HISS predicts that Lu2AsBi in R-3m (+1.2% biaxial strain in the (0001) plane) (remark: without LO-TO splitting) has a top optical phonon of 162 cm-1.

DFT-r2SCAN gives NiSiO3 in R-3 (-2.25% uniaxial strain along [0001]) (remark: without LO-TO splitting) a top optical phonon of 804 cm-1.

r²SCAN+rVV10 gives Zr<sub>2</sub>SnSe<sub>3</sub>Te<sub>3</sub> in P3m1 (cell parameters taken from Zr<sub>2</sub>TiSe<sub>3</sub>Te<sub>3</sub>) (remark: without LO-TO splitting) a top optical phonon of 257 cm-1.

DFT-PBEsol gives LaPt<sub>5</sub>Al<sub>2</sub> in I4/mmm (remark: without LO-TO splitting) a top optical phonon of 345 cm-1.

DFT-r2SCAN predicts that SrCu<sub>4</sub>As<sub>2</sub> in R-3m (remark: without LO-TO splitting) has a top optical phonon of 202 cm-1.

DFT-PBEsol gives V<sub>2</sub>Ir<sub>3</sub>In in P4/mmm (remark: without LO-TO splitting) a top optical phonon of 312 cm-1.

DFT-HSE06 gives YGa in Cmcm (remark: without LO-TO splitting) a top optical phonon of 209 cm-1.

EAM (force field) predicts that Pd3MgCu2 in P-3m1 (remark: doubtful: it relaxed to a cell whose proportions differ from the given one's by over 8%; without LO-TO splitting) has a top optical phonon of 255 cm-1.

DFT-r2SCAN gives SrPbSO6 in P312 (on the lattice of SrGeSO6) (remark: without LO-TO splitting) a top optical phonon of 817 cm-1.

rVV10 gives HgP2 in P63/mmc (at 2 GPa) (remark: without LO-TO splitting) a top optical phonon of 515 cm-1.

DFT-r2SCAN predicts that Rb<sub>5</sub>NaSOTe in P4mm (remark: without LO-TO splitting) has a top optical phonon of 427 cm-1.

DFT-r2SCAN predicts that LaLuY2O6 in Pm (-1% uniaxial strain along [100]) (remark: without LO-TO splitting) has a top optical phonon of 585 cm-1.